Computed values

According to TASK, ordered AlAs₀.₂₅Sb₀.₇₅ (#38) has a hole effective mass m_h* harmonically averaged over directions of 0.246 m_0.
According to r²SCAN+D3(BJ), CsRbTe (#129) (remark: doubtful) has a hole effective mass m_h* harmonically averaged over directions of 2.785 m_0.
According to mBJ, K2O (Pnma) has a hole effective mass m_h* harmonically averaged over directions of 4.481 m_0.
At the r²SCAN level, Fr4ZnAs2 (R-3m) shows a hole effective mass m_h* harmonically averaged over directions of 1.031 m_0 and a max. Γ phonon freq. (computed cell) of 320.8 cm-1.
At the PBEsol level, LaBiInS4Cl (Cm) (remark: doubtful) shows a hole effective mass m_h* harmonically averaged over directions of 0.880 m_0.
At the LDA level, LiCdGaTe₃ (#8) shows a hole effective mass m_h* harmonically averaged over directions of 0.272 m_0.
At the WC level, Na₂AlI₃ (#71) shows a hole effective mass m_h* harmonically averaged over directions of 0.412 m_0.
According to mBJ, Sr₂Zr₃O₈ (#12) (remark: doubtful) has a hole effective mass m_h* harmonically averaged over directions of 2.748 m_0.
According to PBEsol, RbKAuAs (#40) (remark: doubtful) has a hole effective mass m_h* harmonically averaged over directions of 1.628 m_0.
According to WC, MgGa₄O₇ (#15) has a hole effective mass m_h* harmonically averaged over directions of 1.368 m_0.
At the r²SCAN level, Sn₂HfSiO₈ (#65) shows a hole effective mass m_h* harmonically averaged over directions of 1.801 m_0.
According to r²SCAN, ordered Mg₀.₂Zn₀.₈S₀.₈Se₀.₂ (#44) has a hole effective mass m_h* harmonically averaged over directions of 0.511 m_0.
According to TM, CaMg3Te4 (Pm-3m) has a hole effective mass m_h* harmonically averaged over directions of 0.298 m_0 and a ΔE_mix vs. Fm3̄m CaTe and Fm3̄m MgTe of 47.78 meV atom⁻¹.
According to TASK, YInS2 (R-3m) has a hole effective mass m_h* harmonically averaged over directions of 0.303 m_0.
According to PBEsol, CsTlK₂I₄ (#10) (remark: doubtful) has a hole effective mass m_h* harmonically averaged over directions of 2.117 m_0.
At the r²SCAN level, WSnS₂Te₂ (#5) shows a hole effective mass m_h* harmonically averaged over directions of 0.424 m_0.
At the vdW-DF3-opt2 level, ordered Zn₀.₅Cd₀.₅SiP₁.₅As₀.₅ (#1) shows a hole effective mass m_h* harmonically averaged over directions of 0.267 m_0 and a ΔE_mix vs. C2 Zn₂Si₂P₃As and C2 Cd₂Si₂P₃As of 11.44 meV atom⁻¹.
At the BLYP level, ordered Mg₀.₂₅Cd₀.₅Hg₀.₂₅S₀.₅Se₀.₅ (#6) (remark: doubtful) shows a hole effective mass m_h* harmonically averaged over directions of 0.218 m_0.
At the r²SCAN level, Sr₂MgTe₃ (#164) shows a hole effective mass m_h* harmonically averaged over directions of 0.370 m_0.
At the r²SCAN+D3(BJ)-ATM level, HfSe₂I₂ (#12) shows a hole effective mass m_h* harmonically averaged over directions of 1.671 m_0.
According to r²SCAN, Sr₂ScAgF₈ (#139) (remark: doubtful) has a hole effective mass m_h* harmonically averaged over directions of 6.497 m_0.
According to PBEsol, MgCd₂WN₄ (#121) has a hole effective mass m_h* harmonically averaged over directions of 2.892 m_0, a modulus of rigidity (Hill average) of 44.53 GPa, an E_Hill of 119.9 GPa, a C11 of 169.9 GPa and a C12 of 105.0 GPa.
At the r²SCAN level, Sr₂Ti₂SnO₈ (#12) (remark: doubtful) shows a hole effective mass m_h* harmonically averaged over directions of 1.842 m_0.
According to optB88-vdW, Pb₄GeSe₃Te₂ (#160) has a hole effective mass m_h* harmonically averaged over directions of 0.118 m_0.
According to MS0, Hf2Se3S (P-3m1) has a hole effective mass m_h* harmonically averaged over directions of 0.606 m_0.
At the r²SCAN level, Sn₄AsBr₅ (#12) shows a hole effective mass m_h* harmonically averaged over directions of 0.142 m_0 and a max. Γ phonon freq. (computed cell) of 164.3 cm-1.
According to rSCAN, ScSeCl (F-43m) has a hole effective mass m_h* harmonically averaged over directions of 0.547 m_0.
At the PBEsol level, SrThCl6 (R-3) (remark: doubtful) shows a hole effective mass m_h* harmonically averaged over directions of 3.651 m_0.
At the PBEsol level, Li₂CdSiSe₂Te₂ (#5) shows a hole effective mass m_h* harmonically averaged over directions of 1.182 m_0, a modulus of rigidity (Hill average) of 12.76 GPa, an E_Hill of 33.95 GPa, a Voigt-Reuss-Hill Poisson ratio ν_VRH of 0.331 and an isotropic aggregate V_P of 3.351 km s⁻¹.
According to PBEsol, SrPtO₃ (#63) (remark: doubtful) has a hole effective mass m_h* harmonically averaged over directions of 1.753 m_0.
According to HLE17, CaMg₃Ta₂N₆ (#1) (remark: doubtful) has a hole effective mass m_h* harmonically averaged over directions of 2.789 m_0.
According to PBEsol, Pb₄SnTe₅ (#12) (remark: doubtful) has a hole effective mass m_h* harmonically averaged over directions of 0.089 m_0.